Calculated properties

Formula	Space group	Theory	Result
LiPdSn2	R3m	r2SCAN	density 6.84 g/cm³; energy above competing phases 30 meV/atom; cohesive energy 3.46 eV/atom; states at Fermi level 0.28 per eV per atom
Y₃BiRu₄O₁₄	R-3m	r2SCAN	density 6.91 g/cm³; energy above competing phases 4 meV/atom; cohesive energy 5.77 eV/atom